First-principles data

α-alumina, Hf–Zr defect pair (Hf(Al)–Zr(Al)), in the q = -2 charge state / DFT (r2SCAN) (remark: such values missed their lab check, which had only other elements) / Al 2p initial-state CLS (binding-energy scale, perfect-crystal reference) of one atom at a distance of 2.6 Å from the defect centre -1.04 eV / Al 2p initial-state CLS (binding-energy scale, perfect-crystal reference) of one atom at a distance of 2.9 Å from the defect centre -0.81 eV / Al 2p initial-state CLS (binding-energy scale, perfect-crystal reference) of one atom at a distance of 3.0 Å from the defect centre -0.94 eV / Al 2p initial-state CLS (binding-energy scale, perfect-crystal reference) of one atom at a distance of 3.7 Å from the defect centre -0.90 eV
wurtzite AlN (space group P63mc), Ge on Al's site next to Mg on Al's site, charge 0 / DFT (r2SCAN) (remark: such values missed their lab check, which had only other elements) / Al 2p initial-state CLS (binding-energy scale, perfect-crystal reference) of one atom at a distance of 2.7 Å from the defect centre 0.01 eV / initial-state Al 2p core-level shift (CLS) in binding energy vs. pristine bulk, mean over 2 atoms 3.4 Å from the defect centre -0.21 eV / initial-state Al 2p core-level binding energy shift relative to the pristine crystal, averaged over 2 atoms at 4.1 Å from the defect center (lower value of 2 inequivalent site types at that distance) -0.24 eV / initial-state Al 2p core-level binding energy shift relative to the pristine crystal for an atom 4.1 Å from the defect center (higher value of 2 inequivalent site types at that distance) 0.20 eV / Al 2p initial-state CLS (binding-energy scale, perfect-crystal reference) of one atom at a distance of 4.7 Å from the defect centre -0.29 eV